AlN (aluminium nitride), germanium–silicon defect pair (Ge_Al–Si_Al), charge +1, spin 1/2, about Cs symmetry, nucleus: N with 1 Si at 1.72 Å, 2 Al at 1.89 Å and 1 Ge at 2.24 Å, 2.24 Å from the atom with the most spin / r2SCAN on HSE06 geometries (remark: this charge is never the stable one; in a test radical the isotropic part was over 25% off the all-electron value) / isotropic ¹⁴N hyperfine coupling a 101 MHz / axial ¹⁴N hyperfine coupling b (A∥ = a + 2b) 10.4 MHz
cubic boron nitride, vanadium on the boron site, charge -1, spin 3/2, about C3v symmetry, nucleus: N with 3 B at 1.50 Å and 1 V at 1.85 Å, 1.85 Å from the atom with the most spin / r2SCAN on HSE06 geometries (remark: in a test radical the isotropic part was over 25% off the all-electron value) / isotropic ¹⁴N hyperfine coupling a -1.04 MHz / axial ¹⁴N hyperfine coupling b (A∥ = a + 2b) 0.69 MHz
wurtzite GaN in P63mc, Fe on Ga's site next to S on N's site, charge 0, spin 2, about Cs symmetry, nucleus: N with 4 Ga at 1.96 to 1.97 Å, 2.8 Å from the atom with the most spin / DD-PBE0 on HSE06 geometries / isotropic ¹⁴N hyperfine coupling a 3.31 MHz / axial ¹⁴N hyperfine coupling b (A∥ = a + 2b) 0.44 MHz / quadrupole coupling eQVzz/h of ¹⁴N 0.15 MHz / net spin on the atom (in its Voronoi cell) 0.028 electrons